Calculated properties

Calculations on an ultrathin sheet of bismuth sulphide (space group #166) (1 ML) with LDA yield an ionisation energy of 6.59 eV.
Calculations on the (100) surface of Ga3AsSb2 (space group Imm2) (8.6 Å film) with PBE+D3(BJ) yield an ionisation energy of 4.67 eV.